DFT results

| formula | space group | case | theory | remark | result |
|---|---|---|---|---|---|
| Bi<sub>2</sub>Hf<sub>6</sub>Sn | No. 174 | - | rMS-RPBEl | - | density of electronic states g(E) within roughly 0.4 eV on either side of the Fermi level 0.655 states/eV per atom |
| Ni6In2Sn4BiSb | P1 | - | N12 | - | density of electronic states g(E) within roughly 0.4 eV on either side of the Fermi level 0.473 states/eV per atom |
| Sc4Mn2Fe2Si3Ge | Pm | -1.5% biaxial strain in the (010) plane | HSE12 | - | density of electronic states g(E) within roughly 0.4 eV on either side of the Fermi level 0.271 states/eV per atom; spin polarisation near the Fermi level -41.78 %; maximum local spin moment 4.028 μB |
| HfTi3Se8 | C2/m | at 0.5 GPa | GFN1-xTB (tight binding) | doubtful: it relaxed to a cell whose proportions differ from the given one's by over 8% | density of electronic states g(E) within roughly 0.4 eV on either side of the Fermi level 1.645 states/eV per atom |